Relaxed structures from a DFT study of NH adsorbed on Al-terminated D023-ZrAl3(110)

They can include metastable forms and reference structures, such as a clean host or a free molecule. Learned potentials proposed many of the starting structures, and made any amorphous part.

A slab (Al66HNZr18), relaxed in rev-vdW-DF2 with the first 48 atoms held:
86
Lattice="12.1265 0 0 -0.2084 12.1247 0 0 0 22.5" pbc="T T F"
Al 6.063 0 6
Al 0.993 1.01 6
Al 8.05 2.021 6
Al 2.979 3.031 6
Al 10.036 4.042 6
Al 4.966 5.052 6
Al -0.104 6.062 6
Al 6.952 7.073 6
Al 1.882 8.083 6
Al 8.938 9.094 6
Al 3.869 10.104 6
Al 10.925 11.114 6
Al 3.529 0.505 7.417
Zr 10.662 1.439 7.417
Zr 5.437 2.602 7.417
Al 0.444 3.537 7.417
Al 7.502 4.546 7.417
Zr 2.508 5.481 7.417
Zr 9.41 6.644 7.417
Al 4.416 7.579 7.417
Al 11.474 8.588 7.417
Zr 6.481 9.523 7.417
Zr 1.256 10.685 7.417
Al 8.389 11.62 7.417
Al 6.063 0 8.834
Al 0.993 1.01 8.834
Al 8.05 2.021 8.834
Al 2.979 3.031 8.834
Al 10.036 4.042 8.834
Al 4.966 5.052 8.834
Al -0.104 6.062 8.834
Al 6.952 7.073 8.834
Al 1.882 8.083 8.834
Al 8.938 9.094 8.834
Al 3.869 10.104 8.834
Al 10.925 11.114 8.834
Zr 3.451 0.581 10.25
Al 10.584 1.516 10.25
Al 5.515 2.525 10.25
Zr 0.522 3.46 10.25
Zr 7.423 4.623 10.25
Al 2.43 5.558 10.25
Al 9.488 6.567 10.25
Zr 4.495 7.502 10.25
Zr 11.396 8.665 10.25
Al 6.403 9.599 10.25
Al 1.334 10.608 10.25
Zr 8.467 11.543 10.25
Al 8.052 2.018 11.589
Al 10.038 4.043 11.583
Al 12.021 6.06 11.583
Al 1.885 8.08 11.589
Al 3.873 10.109 11.626
Al 5.849 12.12 11.626
Al 1.011 1.023 11.715
Al 2.967 3.013 11.715
Al 4.979 5.069 11.721
Al 6.932 7.068 11.722
Al 8.943 9.113 11.722
Al 10.908 11.101 11.721
Zr 10.676 1.457 13.04
Zr 5.448 2.6 13.044
Zr 2.491 5.467 13.04
Zr 9.412 6.642 13.043
Zr 1.258 10.675 13.044
Zr 6.435 9.568 13.122
Al 3.466 0.566 13.327
Al 0.515 3.467 13.429
Al 7.432 4.625 13.408
Al 4.447 7.502 13.388
Al 11.394 8.656 13.408
Al 8.467 11.591 13.388
Al 8.102 2.059 14.241
Al 10.041 4.053 14.235
Al 12.011 6.057 14.235
Al 1.845 8.031 14.241
Al 6.145 0.153 14.323
Al 3.718 10.02 14.323
Al 4.967 5.06 14.536
Al 6.924 7.067 14.536
Al 8.944 9.122 14.536
Al 10.917 11.113 14.536
Al 1.028 1.011 14.55
Al 2.979 2.996 14.55
N 5.338 10.646 15.004
H 5.72 10.27 15.875

A slab (Al66HNZr18), relaxed in rev-vdW-DF2 with the first 48 atoms held:
86
Lattice="12.1265 0 0 -0.2084 12.1247 0 0 0 22.5" pbc="T T F"
Al 6.063 0 6
Al 0.993 1.01 6
Al 8.05 2.021 6
Al 2.979 3.031 6
Al 10.036 4.042 6
Al 4.966 5.052 6
Al -0.104 6.062 6
Al 6.952 7.073 6
Al 1.882 8.083 6
Al 8.938 9.094 6
Al 3.869 10.104 6
Al 10.925 11.114 6
Al 3.529 0.505 7.417
Zr 10.662 1.439 7.417
Zr 5.437 2.602 7.417
Al 0.444 3.537 7.417
Al 7.502 4.546 7.417
Zr 2.508 5.481 7.417
Zr 9.41 6.644 7.417
Al 4.416 7.579 7.417
Al 11.474 8.588 7.417
Zr 6.481 9.523 7.417
Zr 1.256 10.685 7.417
Al 8.389 11.62 7.417
Al 6.063 0 8.834
Al 0.993 1.01 8.834
Al 8.05 2.021 8.834
Al 2.979 3.031 8.834
Al 10.036 4.042 8.834
Al 4.966 5.052 8.834
Al -0.104 6.062 8.834
Al 6.952 7.073 8.834
Al 1.882 8.083 8.834
Al 8.938 9.094 8.834
Al 3.869 10.104 8.834
Al 10.925 11.114 8.834
Zr 3.451 0.581 10.25
Al 10.584 1.516 10.25
Al 5.515 2.525 10.25
Zr 0.522 3.46 10.25
Zr 7.423 4.623 10.25
Al 2.43 5.558 10.25
Al 9.488 6.567 10.25
Zr 4.495 7.502 10.25
Zr 11.396 8.665 10.25
Al 6.403 9.599 10.25
Al 1.334 10.608 10.25
Zr 8.467 11.543 10.25
Al 6.056 0.003 11.581
Al 8.055 2.022 11.584
Al 10.035 4.036 11.584
Al 12.019 6.07 11.581
Al 1.878 8.094 11.589
Al 3.858 10.107 11.589
Al 2.973 3.019 11.724
Al 4.974 5.069 11.714
Al 6.935 7.065 11.714
Al 8.95 9.101 11.724
Al 1.006 1.019 11.755
Al 10.916 11.102 11.755
Zr 10.624 1.477 13.01
Zr 5.464 2.608 13.037
Zr 9.405 6.617 13.037
Zr 2.494 5.497 13.051
Zr 6.465 9.537 13.05
Zr 1.238 10.703 13.15
Al 3.507 0.586 13.345
Al 11.393 8.609 13.345
Al 0.472 3.518 13.37
Al 7.432 4.615 13.414
Al 4.466 7.531 13.411
Al 8.41 11.593 13.37
Al 6.058 0.016 14.247
Al 8.053 2.035 14.238
Al 10.022 4.039 14.238
Al 12.007 6.068 14.247
Al 1.867 8.075 14.247
Al 3.877 10.12 14.247
Al 3.008 3.047 14.549
Al 4.974 5.072 14.54
Al 6.933 7.065 14.54
Al 8.923 9.066 14.548
Al 1.102 1.151 14.585
Al 10.788 11.003 14.585
N 0.312 11.614 15.219
H 0.729 11.207 16.063
